DFT results

Task: estimate the DFT-LDA result for quartz-type germania.
Answer: lattice parameter a 4.877 angstrom and c-axis lattice parameter 5.641 angstrom
When it is measured, a = 4.987, c = 5.652 Å (α-quartz type, 299 K).

Q: What does GGA-PBEsol give for Ti₂PbSrO₆ (Amm2)?
A: The lattice parameter a is 3.893 angstrom, the b-axis length is 7.777 angstrom and the c-axis lattice parameter is 8.021 angstrom.

Q: What does r²SCAN give for Ge-site Sb (SbGe) in GeSi₇ (P3m1) (1 of 4 replaced)?
A: The lattice parameter a is 3.882 angstrom, the c-axis lattice parameter is 12.66 angstrom, the doped-site bond distance d_avg, averaged over the 4 nearest neighbours is 2.558 angstrom and the volume change per atom is 1.329 %.

Task: estimate the GGA-PBEsol result for Ga4PAs2Sb (R3m).
Answer: lattice parameter a 4.044 angstrom and c-axis lattice parameter 39.71 angstrom